First-principles data

PBEsol ΔSCF on r2SCAN+rVV10 geometries run on hydroxylated monoclinic ZrO2(-111), with 4.5 bridging OH per nm², surface Zr atom (bonded to 6 O, and to N of the adsorbate; 1.6 Å below the adsorbate-free surface's top heavy atom) beside intact adsorbed NH3, coverage 0.75 per nm² (remark: its lab check passed, but had no case like this; its calibration, in a metal, may not carry over; a bond of the surface opens; less sure for a transition metal in a compound) finished: core-level Zr 3d5/2 binding energy (from the vacuum level of the adsorbate-free surface, calibrated to one measured line) = 185.49 eV
r2SCAN ΔSCF on r2SCAN+rVV10 geometries run on uncovered (111) face of aluminum, Zr atom (bonded to 3 N and 5 C, and to Al of the surface) of intact adsorbed ZrCp(NMe2)3, adsorption density 0.91 nm⁻² (remark: its lab check passed, but had no case like this; partly dissociated, with a bond stretched by over 18%; its calibration, in a metal, may not carry over; less sure for a transition metal in a compound) finished: core-level Zr 3d5/2 binding energy (from the Fermi level, calibrated to one measured line) = 180.74 eV
r2SCAN ΔSCF on r2SCAN+rVV10 geometries run on Si0.5Ge0.5(100), with OH on each dimer's Si and H on its Ge, on alternate sides of the row, Zr atom (in C8H25N4Zr; bonded to 4 N, and to O of the surface) of reacted Zr(NMe2)4 (turned into C8H25N4Zr (with H from the slab, on O)), coverage 0.82 per nm² (remark: its lab check passed, but had no case like this; one random arrangement of the alloy; its calibration, in a metal, may not carry over; other products may be lower; less sure, as electrons probably drifted into a level that the hole pulls down; less sure for a transition metal in a compound) finished: core-level Zr 3d5/2 binding energy (from the vacuum level of the adsorbate-free surface, calibrated to one measured line) = 184.92 eV
HSE06 ΔSCF on r2SCAN+rVV10 geometries run on amorphous SiO2 surface at a coverage of 4.1 OH per nm², Zr atom (in C2H6NZr; bonded to N, and to 4 O of the surface) of the adsorbed product of the step O-H* + (O)2Zr(NMe2)2* → (O)3Zr(NMe2)* + HNMe2 (earlier: Zr(NMe2)4 binds at O-H and loses NMe2 as HNMe2, then the grafted group loses NMe2 as HNMe2 to another O-H), adsorption density 0.69 nm⁻² (remark: its lab check passed, but had no case like this; one small patch, and a learned potential made the glass; the surface is metastable, as it has a lower form; its calibration, in a metal, may not carry over; the product may have lower forms; less sure for a transition metal in a compound) finished: core-level Zr 3d5/2 binding energy (from the vacuum level of the adsorbate-free surface, calibrated to one measured line) = 187.78 eV